Calculated properties

Formula, System, Method, Remark, Result
gaseous MnH(CO), name: carbonylhydridomanganese, ωB97M-V//ωB97X-D3(BJ), spin-contaminated, energy of the optimised anion relative to the vertically formed anion -0.03 eV
"InGaZnO4 (amorphous, quench rate = 3 K/ps)", "O atom (neighbours Ga at 1.87 Å (which has 4 O), Ga at 1.91 Å (5 O), Zn at 2.15 Å (4 O), Zn at 2.24 Å (3 O); 3.17 Å from the defect) at an O vacancy (charge 0; the missing O was bonded to 1 Ga and 3 Zn; nearest metals Ga at 1.6 Å, Zn at 1.8 Å, Zn at 1.8 Å, Zn at 3.1 Å and Ga at 3.4 Å)", r²SCAN ΔSCF, not checked against measurements; a learned potential made the glass, O 1s core-level binding energy shift relative to the O average in the defect-free film 0.98 eV
reaction Ru(PhEt)(chd)(g) + 22 O3(g) → Ru(s) + C6H6(g) + 8 CO2(g) + 22 O2(g) + 6 H2O(g), "PhEt: ethylbenzene, chd: 1,3-cyclohexadiene", RPBE//rev-vdW-DF2, "this method missed its lab check, putting depositions too far uphill", "ΔE_elec of reaction -78.22 eV; free energy of reaction, ΔG_r, at 200 °C and a partial pressure of 1 bar for each gas -87.68 eV; free energy of reaction, ΔG_r, at 300 °C and a partial pressure of 1 bar for each gas -89.73 eV; free energy of reaction, ΔG_r, at 400 °C and a partial pressure of 1 bar for each gas -91.72 eV"
NH2 adsorbed on Si-terminated tetragonal MoSi2(112), surface cell area 1.24 nm², rev-vdW-DF2, the surface itself rearranges, work function of the adsorbate-covered surface at 4.8 per nm² 3.35 eV; mean Bader charge per adsorbate at 4.8 per nm² -0.74 e; work function of the adsorbate-covered surface at 6.5 per nm² 3.00 eV; mean Bader charge per adsorbate at 6.5 per nm² -0.75 e; work function of the adsorbate-covered surface at 8.1 per nm² 2.84 eV; mean Bader charge per adsorbate at 8.1 per nm² -0.76 e
an adlayer of NH on Mo(111), 1.2 nm² cell, rev-vdW-DF2, the surface itself rearranges, work function of the adsorbate-covered surface at 17.5 per nm² 3.79 eV; mean Bader charge per adsorbate at 17.5 per nm² -0.83 e; work function of the adsorbate-covered surface at 19.1 per nm² 3.33 eV; mean Bader charge per adsorbate at 19.1 per nm² -0.82 e
baddeleyite-type HfO2, "Au in an interstitial position, spin-polarized, total moment 0 μB at charge state +1 and 1 μB at charge state 0", DFT-r2SCAN, "one charge is never the lowest (negative U); such barriers missed their lab check, and real ones can be far lower", Marcus barrier for conduction-band electron capture by the +1 charge state 0.02 eV
180° wall between polar domains on the (31-40) plane of wurtzite SiC, "IDB*-type boundary kinked every 3½ cells, advancing by displacement of its kinks, biaxially strained by +2% in the plane normal to the polar axis", HSE06 on r²SCAN+rVV10 geometries, not checked against measurements, "DW energy 481.1 mJ/m²; E_a for one-step motion of the whole domain wall, per unit area 262.3 mJ/m²"
hydrogen at the coincidence-lattice interface of copper (111) with the oxygen-terminated (0001) face of α-quartz SiO2, "solute at the most stable interstitial site, one per 0.66 nm², 4:1 coincidence cell, 0° rotation, SiO2 strained by 2.8% and 2.8%", DFT-r2SCAN, "not checked against measurements; an idealized interface, with no sites tried inside the SiO2", "solute segregation energy, referenced to an interstitial site in bulk Cu (negative values favour segregation) -0.87 eV"
amorphous SiO2 of low density, "one Xe atom, at one cell's lowest site, centred 3.59 Å from the nearest atom of the undisturbed glass, closest contact Xe to O 3.61 Å, at rest", r²SCAN+rVV10, the glass is a bond-switching model, harmonic vibrational frequency of the guest's highest mode with the glass atoms frozen 50 1/cm; 2nd highest harmonic vibrational wavenumber of the guest in the rigid glass 30 1/cm; harmonic wavenumber ν̃ of the 3rd highest guest mode in a rigid glass matrix 20 1/cm
amorphous indium gallium zinc oxide with an atomic ratio of In:Ga:Zn = 3:1:2, "O atom (bonded to 3 In and 1 Zn at 2.04 to 2.27 Å), pristine, quenched model 3", r²SCAN with semicore states, such values missed their lab check; a learned potential made the glass, NQCC C_Q for ¹⁷O 2.24 MHz
amorphous In-Ga-Zn oxide (In:Ga:Zn = 1:2:1), "O atom (bonded to 2 In and 1 Ga at 1.86 to 2.17 Å), defect-free, quenched sample 3", HSE06 on r²SCAN geometries, such values missed their lab check; a learned potential made the glass, NQCC C_Q for ¹⁷O 3.89 MHz
gaseous Sc(C5HMe4)2(BH4) (C5HMe4 has SMILES Cc1c(C)c(C)[cH-]c1C), "from the crystal with space group P21/c, 4 formula units per primitive cell", rev-vdW-DF2, -, total dipole moment 3.64 D; mean Sc–C bond distance 2.466 angstrom; mean Sc–B bond distance 2.515 angstrom